{"compound": "BaAuZn", "space_group": "P6_3/mmc, hexagonal", "method": "r2SCAN meta-GGA", "unscreened free-carrier plasma energy ħω_p [eV]": 4.86, "smallest principal Drude plasma energy ħω_p [eV]": 4.23, "position of the lowest plasmon resonance [eV]": 3.85, "width of the transparency window above the plasmon [eV]": 0.00, "Q_LSP (−ε′/ε″) at 633 nm": 0.56, "absorptance averaged over the solar spectrum in the opaque limit [%]": 35}
{"compound": "ScZnSn", "space_group": "P63/mmc", "method": "r2SCAN meta-GGA", "mean atomic volume [A^3/atom]": 21}
{"compound": "MnRhAs2", "space_group": "Pmc2_1, orthorhombic", "method": "r2SCAN meta-GGA", "E_form [eV atom⁻¹]": -0.4}
{"compound": "Ir2Pt", "space_group": "I4/mmm, tetragonal", "method": "r2SCAN meta-GGA", "d_NN(Ir–Ir) [Å]": 2.65, "d_NN(Pt–Pt) [Å]": 2.74}
{"compound": "Sc2Rh6P", "space_group": "Fm-3m", "method": "r2SCAN meta-GGA", "E_form [eV atom⁻¹]": -0.9}
{"compound": "Y4CuAg3", "space_group": "P4/mmm, tetragonal", "method": "r2SCAN meta-GGA", "stiffness matrix element C11 [GPa]": 110, "stiffness matrix element C12 [GPa]": 53.0, "stiffness matrix element C13 [GPa]": 54.8, "stiffness matrix element C33 [GPa]": 110, "stiffness matrix element C44 [GPa]": 34.6, "stiffness matrix element C66 [GPa]": 34.5}
{"compound": "ZnNiF4", "space_group": "P-1, triclinic", "method": "r2SCAN+U shifted to the HSE06 gap", "direct-transition absorption onset at α = 1 × 10⁴ cm⁻¹ [eV]": 5.73, "calculated onset energy in excess of the band gap E_g [eV]": 0.28, "direct-transition absorption onset at α = 10 × 10⁴ cm⁻¹ [eV]": 6.90, "α at 589 nm (direct transitions only) [per μm]": 0.00, "limiting efficiency of a 0.5-micrometre-thick solar cell based on the direct absorption spectrum [%]": 0.0}
{"compound": "RbBa2Ni2F11", "space_group": "I4/mmm", "method": "r2SCAN+U shifted to the HSE06 gap", "n(E ⊥ c) at 589 nm": 1.61, "RI at 589 nm (along c)": 1.54}